Computed values

Formula & Symmetry & Theory & Remark & Formation energy [eV/atom] \\
\hline
Mn$_3$SO$_6$ & R3 & DFT (PBE) & doubtful: it includes the strain energy of another functional's geometry & -1.1 \\